- 4H-silicon carbide, vacant silicon site (Va<sub>Si</sub>), in its lowest form at each charge: DFT-HSE06 (remark: the spin is unsure; not checked against measurements) relaxation volume (charge 0) 3.6 Å³, slope of the formation energy with tensile biaxial strain in the (001) plane (charge 0) -95 meV/%, slope of the formation energy with tensile strain under uniaxial stress along [100] (charge 0, minimum over orientations) -53 meV/%, slope of the formation energy with tensile strain under uniaxial stress along [100] (charge 0, maximum over orientations) -30 meV/%